the reaction CH2CH* + O* → C2H2* + OH* on Ru(0001) was studied in RPBE//rev-vdW-DF2 (remark: not checked against measurements), where its reaction energy E<sub>rxn</sub>, non-interacting separate adsorbates equals 0.23 eV. Within rev-vdW-DF2//r²SCAN+rVV10, the reaction TaCl5 → TaCl4* + Cl* at a full inhibitor layer of (dimethylamino)trimethylsilane (bound by SiMe3(NMe2) → SiC5H14N* + ½ H2; 2.0 per nm²) on clean molybdenum (110) surface (surface cell area 1.54 nm²) (remark: not checked against measurements; the inhibitors move aside, over an unknown barrier) is found to have a reaction energy from the separated reactants to the adsorbed products of -3.72 eV.